Simulation summary

According to LAK with a full core hole on r2SCAN geometries, an O atom (neighbours Ga at 1.80 Å (which has 4 O), Ga at 1.86 Å (4 O), Ga at 2.27 Å (4 O); 2.59 Å from the defect) at an O vacancy (charge 0; the missing O was bonded to 2 In and 1 Ga; nearest metals Ga at 1.4 Å, In at 2.0 Å, In at 2.0 Å, Ga at 3.1 Å and Zn at 3.1 Å) in amorphous InGaZnO₄ with a low mass density of 4.75 g cm⁻³ (broadening of 1 eV, energy axis shifted so the ZnO peak matches experiment) (remark: such values missed their lab check; a learned potential made the glass) has an onset energy of the oxygen K-edge NEXAFS spectrum at the 0.25 Mb level of 531.47 eV, an E_centroid (O K-edge XAS, 528–548 eV) of 538.18 eV, an O K-edge NEXAFS peak position (1st of 2) of 534.2 eV and an O K-edge NEXAFS peak energy (2nd peak out of 2) of 537.2 eV.